* zincblende aluminum arsenide, Au_Al center: hybrid DFT (HSE06) emission FWHM at 300 K for electron capture in charge state 0 0.24 eV
* 4H-SiC (P63mc), Ta on Si's site, on the 2a site with 4 C neighbours at a mean 1.88 Å: hybrid DFT (HSE06) (remark: a lower state may be missing) FWHM at 300 K of the luminescence from hole capture by a centre of charge 0 0.45 eV
* 2H-molybdenum ditelluride (P6_3/mmc, hexagonal), H_Te center: DD-RSH-CAM (remark: this method missed its lab check on levels) FWHM at 300 K of the luminescence from hole capture by a centre of charge -1 0.19 eV
* YAG (Y3Al5O12) (Ia-3d), As on O's site: DD-RSH-CAM (remark: this method missed its lab check on levels) FWHM at 300 K of the luminescence from hole capture by a centre of charge -1 0.68 eV
* cubic magnesia (Fm-3m, cubic), Pd_i center: DD-RSH-CAM (remark: a lower state may be missing; this method missed its lab check on levels) FWHM at 300 K of the luminescence from hole capture by a centre of charge 0 0.76 eV
* cubic boron arsenide (F-43m, cubic), Cr_B center: hybrid DFT (HSE06) (remark: this method missed its lab check on levels) FWHM at 300 K of the luminescence from hole capture by a centre of charge -1 0.20 eV
* monoclinic hafnia, Cr_Hf center: hybrid DFT (HSE06) (remark: this method missed its lab check on levels) emission FWHM at 300 K for electron capture in charge state 0 0.76 eV
* α-aluminium fluoride, Cu_i center: hybrid DFT (HSE06) (remark: a lower state may be missing; this method missed its lab check on levels) emission FWHM at 300 K for electron capture in charge state +2 0.90 eV
* rhombohedral indium gallium zinc oxide (R3m, rhombohedral), Ce_Ga center: hybrid DFT (HSE06) (remark: not checked against measurements) FWHM at 300 K of the luminescence from hole capture by a centre of charge 0 0.68 eV
* alpha-quartz SiO2 (P3221), vanadium (V, which isn't a vacancy) on Si's site: DD-RSH-CAM (remark: this method missed its lab check on levels) FWHM at 300 K of the luminescence from hole capture by a centre of charge -1 0.98 eV
* zincblende cadmium sulphide (F-43m, cubic), Cr_i center: hybrid DFT (HSE06) (remark: a lower state may be missing; this method missed its lab check on levels) FWHM at 300 K of the luminescence from hole capture by a centre of charge +1 0.41 eV
* monoclinic ZrO2 (P21/c), Ta on Zr's site: DD-RSH-CAM (remark: a lower state may be missing; this method missed its lab check on levels) FWHM at 300 K of the luminescence from hole capture by a centre of charge 0 0.69 eV
* 2H-WS2 (P63/mmc), Mn on W's site: DD-RSH-CAM (remark: this method missed its lab check on levels) emission FWHM at 300 K for electron capture in charge state 0 0.21 eV
* triclinic HZO (P-1, triclinic), Ta_i center, an ordered alloy: hybrid DFT (HSE06) (remark: a lower state may be missing; this method missed its lab check on levels) FWHM at 300 K of the luminescence from hole capture by a centre of charge +3 0.59 eV
* monoclinic YAl3N4 (yttrium aluminum nitride) (Cm, monoclinic), Cr_Y center, an ordered alloy: hybrid DFT (HSE06) (remark: this method missed its lab check on levels) FWHM at 300 K of the luminescence from hole capture by a centre of charge 0 0.63 eV
* rutile SnO2 (P42/mnm), W on Sn's site: DD-RSH-CAM FWHM at 300 K of the luminescence from hole capture by a centre of charge +1 0.68 eV